Calculated properties

Task: estimate the r2SCAN-D4//ωB97X-D3(BJ) result for the gas-phase ligand-exchange reaction TaH(CH₃)₃Cl + SiH₄ → TaH₂(CH₃)₃ + SiH₃Cl (remark: not checked against measurements).
Answer: enthalpy change of the reaction at 298 K 96.1 kJ/mol

Q: What does optB88-vdW//rev-vdW-DF2 give for Si₃H₈* + Br* → SiH₃SiH₂SiH₂* + HBr* on the Si-terminated (101̄1) surface of hexagonal MoSi₂ (remark: not checked against measurements; the surface itself rearranges; a bond is so stretched that an adsorbate may be little more than its pieces)?
A: The surface reaction energy ΔE, each adsorbate in its own cell is 0.62 eV.

Q: What does RPBE at r2SCAN's lattice give for the C–Y complex (C_O–Y_Zr) in monoclinic ZrO₂ in No. 14 (charge -1, at a 4-fold site of O, C1 symmetry, local vibrational mode: the only one, an asymmetric Zr-C-Zr stretch) (remark: its lab check passed, but had no case like this; may lie within the host's longitudinal optical band)?
A: The harmonic vibrational wavenumber is 821 cm⁻¹.

Task: estimate the PBE0-D3(BJ)/SMD//B3LYP-D4 result for the reaction SiH(SiH₃)₂-SiH₃ + OH⁻ (Si-Si cleavage, aqueous, Si cluster model) (4 further explicit waters, etchant at 1 mol/L, associative path) (remark: this method missed its lab check).
Answer: Gibbs free energy of the product complex relative to the separated reactants at 25 °C -40.3 kJ/mol

Task: estimate the r2SCAN with semicore states result for an O atom (bonded to 2 In and 1 Ga at 2.00 to 2.09 Å) in amorphous In-Ga-Zn oxide (In:Ga:Zn = 2:3:1) (defect-free, quenched sample 8) (remark: such values missed their lab check; a learned potential made the glass).
Answer: NQCC C_Q for ¹⁷O 3.44 MHz

Task: estimate the r2SCAN ΔSCF on r2SCAN+rVV10 geometries result for a surface Cu atom (bonded to 8 Cu, and to As of the adsorbate; 0.1 Å above the adsorbate-free surface's top heavy atom) beside intact adsorbed AsH3 on bare (100)-oriented copper surface (coverage 0.99 per nm²) (remark: its lab check passed, but had no case like this).
Answer: Cu 2p3/2 BE (vs. EF, one-point calibration to experiment) 932.85 eV, Cu 2p3/2 CLS relative to the substrate component 0.05 eV, initial-state Cu 2p3/2 chemical shift referenced to the substrate signal -0.02 eV and screening component of the substrate-referenced copper 2p3/2 binding-energy shift 0.07 eV

Task: estimate the rev-vdW-DF2 result for the band of the Hf-O stretch of OH bonded to Hf (one mode per cell) at the reacting site after the step O-H* + O-Hf(OH)3* → (O)2Hf(OH)2* + H2O (earlier: HfCl4 binds at O-H and loses Cl as HCl, then H2O replaces the grafted group's Cl with OH, releasing HCl (three times)) on HfO₂(1̄11) (monoclinic, hydroxylated, terminal OH 2.3/nm², bridging OH 2.3/nm²) (1.3 nm² cell) (remark: the product may have lower forms).
Answer: average length of the bonds undergoing the stretching vibration 1.944 Å

Q: What does r2SCAN molecular dynamics give for the recoil ejection of Ge from the surface of Ge(111), with one H on each top Ge atom (kick along the outward normal to the Ge atom, which has 4 Ge-Ge bonds to the surface and lies 2.34 Å below the highest atom, 1.25 nm² cell at 0 K) (remark: not checked against measurements)?
A: The estimated final outward KE of ejected Ge following a recoil of 11.12 eV is 0.50 eV.

Q: What does ωB97M-V/SMD//B3LYP-D4 give for Ge-Ge bond cleavage in GeH₂(GeH₃)-GeH₃ (a cluster model of germanium) by HF₂⁻ in aqueous solution (4 further explicit waters, etchant at 1 mol/L, direct path with no adduct) (remark: this method missed its lab check; the vibrations don't confirm a saddle)?
A: The ΔE_elec of the H-transfer transition state TS2 vs. separated reactants is 97.5 kJ/mol.

Q: What does G0W0@ωB97X-D3(BJ)//ωB97X-D3(BJ) give for gaseous TiCpBr2 (name: dibromo(cyclopentadienyl)titanium) (remark: not checked against measurements)?
A: The binding energy of occupied level 1 counted down from the HOMO, degenerate levels counted once is 8.2 eV, the binding energy of occupied level 2 counted down from the HOMO, degenerate levels counted once is 9.4 eV, the binding energy of occupied level 3 counted down from the HOMO, degenerate levels counted once is 10.1 eV, the binding energy of occupied level 4 counted down from the HOMO, degenerate levels counted once is 10.5 eV, the binding energy of occupied level 5 counted down from the HOMO, degenerate levels counted once is 10.7 eV and the binding energy of occupied level 6 counted down from the HOMO, degenerate levels counted once is 10.8 eV.

Task: estimate the RPBE on rescaled r2SCAN geometries result for a free-standing 0.66 nm thick (112) film of NbP in No. 109 (6 atomic layers, unlike faces with the top one Nb-terminated, with 3.4 Cl atoms/nm² adsorbed in an ordered layer on the top face) (remark: functionals differ widely on its moments).
Answer: density of states at the Fermi energy per conductor atom 0.823 states/(eV atom)

Q: What does r²SCAN give for P trapped at a vacancy of Ti in Ti₂N in No. 136 (P next to 5 Ti and 1 N, host N displaced off the lattice sites)?
A: The d_min(P-Ti) is 2.31 Å, the d_min(P-N) is 2.84 Å, the distance from P to the nearest ideal N lattice site (vacant) is 0.65 Å and the distance from P to the nearest Ti vacancy is 1.4 Å.

Q: What does r2SCAN-D4/SMD//B3LYP-D4 give for hydrolytic cleavage of the silicon–oxygen bond of the SiO₂ model compound Si(OSiH₃)(OH)₂-OH by H2O in an aqueous medium (3 further explicit waters, in pure water, associative path) (remark: this method missed its lab check)?
A: The Gibbs free energy of the product complex relative to the separated reactants at 25 °C is 4.0 kJ/mol.

Q: What does harmonic transition-state theory on r2SCAN+rVV10//rev-vdW-DF2 give for dissociation of adsorbed Si₂H₆ into SiH₃SiH₂* and H* on Si-terminated CoSi₂(111) bearing 5.4 SiCl per nm² (1.12 nm² cell) (remark: the same calculation in rev-vdW-DF2 missed its lab check on clean surfaces' barriers; an adsorbed state may be short-lived)?
A: The log10 of the reverse reaction rate per site in s⁻¹ at unit coverages and 300 °C is -0.6.

Task: estimate the ωB97X-D3(BJ) result for the gas-phase ligand exchange Ti(CH3)CpCl2 + Al(CH3)3 → Ti(CH3)2CpCl + Al(CH3)2Cl.
Answer: entropy change at 298 K and 1 bar from the separated reactants to the singlet activated complex of step 1 of 2 -206.7 J/(mol K) and ZPE correction to the TS enthalpy relative to the isolated reactants (singlet surface, step 1 of 2) 9.5 kJ/mol

Q: What does optB88-vdW on rev-vdW-DF2 geometries give for an ordered monolayer of the phosphonic acid C10H6F17O3P (R-PO(OH)2 → RPO3H* + ½ H2, R = 1H,1H,2H,2H-perfluorodecyl) on bare (111)-oriented nickel surface (2.4 molecules per nm², 1 per cell) (remark: not checked against measurements; noisy by about 0.05 eV)?
A: The WF of the uncoated surface is 5.38 eV.

Task: estimate the r2SCAN-D4/SMD//B3LYP-D4 result for the aqueous cleavage of the W-O bond of WO2(OH)-OWO2OH (a cluster model of WO3) by HF with H3O⁺ (3 further explicit waters, etchant at 1 mol/L, its parts already together, a path on which the metal first binds the new group) (remark: this method missed its lab check; includes the metal's uptake of water; the metal may hold too few waters; forms with a further bridge, which can be much lower, were left out).
Answer: relative Gibbs energy of the pre-reactive complex (25 °C, separated reactants as zero) -23.4 kJ/mol, relative Gibbs energy of TS1 (W-F bond forming and H transfer, 25 °C, separated reactants taken as zero) -6.5 kJ/mol, Gibbs energy with respect to the infinitely separated reactants of the intermediate with the bond intact and a new group other than water coordinated to the metal at 25 °C -56.0 kJ/mol and Gibbs free energy of the product complex relative to the separated reactants at 25 °C -33.4 kJ/mol

Q: What does G0W0@ωB97X-D3(BJ)//ωB97X-D3(BJ) give for gaseous WMe (name: methyltungsten) (remark: not checked against measurements)?
A: The binding energy of occupied level 7 counted down from the HOMO, degenerate levels counted once is 21.3 eV.

Task: estimate the RPBE//rev-vdW-DF2 result for the reaction MoHCp2* → MoH(Cp)* + (Cp)* on Si-terminated Mo5Si3(110) (remark: this method puts whole depositions too far uphill).
Answer: surface reaction energy ΔE, each adsorbate in its own cell -1.00 eV

Task: estimate the r2SCAN+rVV10//rev-vdW-DF2 result for the reaction SiH2SiH2* → 2 SiH2* on Si-terminated ZrSi2(021) (axes c < a < b) (remark: the same calculation in rev-vdW-DF2 missed its lab check; a much lower path may exist).
Answer: intrinsic activation energy of the surface step, from the adsorbed reactant 1.77 eV

Q: What does RPBE give for Al replacing Co at the coincident-site interface formed by Si-terminated CoSi₂(111) and Ru(0001) (one solute atom per 0.86 nm², matched at 7:13 surface cells, rotated by 5.2°, Ru strained by 2% and 2%) (remark: the same calculation in r2SCAN missed its lab check; an idealized interface, with no sites tried inside the Ru; the conductor would break within itself first)?
A: The Rice-Wang change in cleavage work per impurity atom (negative when embrittling), impurity left on the Ru side of the cleaved interface is 0.48 eV.

Q: What does r2SCAN+rVV10 give for the In₂S₃/In₂S₃ bilayer with α-In₂Se₃-type layers, sixfold sides facing each other and stacking sequence AbBcA BaCcB (at +2% biaxial strain, sites lettered from the bottom, anions in capitals) (remark: not checked against measurements)?
A: The distance from the top atomic plane of the lower layer to the bottom atomic plane of the upper layer is 2.936 Å, the out-of-plane potential difference (top minus bottom, in vacuum) is -12.3 mV, the interlayer shear frequency ωS in the rigid-layer model is 16.4 cm⁻¹, the out-of-plane rigid-layer mode frequency is 26.4 cm⁻¹, the change in average atomic-site electrostatic potential from the bottom layer to the top layer is -12.1 mV and the interlayer charge transfer (electrons moved from the lower to the upper layer) is -0.27 ×10¹² cm⁻².

Q: What does harmonic transition-state theory on r2SCAN+rVV10//rev-vdW-DF2 give for the reaction CH3CH* → CH2CH* + H* on Al/Cu-terminated η2-CuAl(001) (axes b < c < a) (remark: the same calculation in rev-vdW-DF2 missed its lab check on barriers)?
A: The log10 of the forward rate constant in s⁻¹ at 200 °C is 1.6, the log10 of the forward rate constant in s⁻¹ at 300 °C is 3.6, the log10 of the forward rate constant in s⁻¹ at 400 °C is 5.0 and the log10 of the reverse reaction rate per site in s⁻¹ at unit coverages and 300 °C is 7.7.

Q: What does HSE06 give for Cd on Ga's site next to In on Ga's site in wurtzite GaN in P63mc (charge 0, spin 1/2, about Cs symmetry, nucleus: In with 4 N at 2.10 to 2.11 Å, part of the defect, 5.15 Å from the atom with the most spin) (remark: the isotropic part lacks core polarization)?
A: The ¹¹⁵In isotropic hyperfine constant is -74.2 MHz and the ¹¹⁵In anisotropic HF coupling A_aniso (A∥ = A_iso + 2A_aniso) is 5.38 MHz.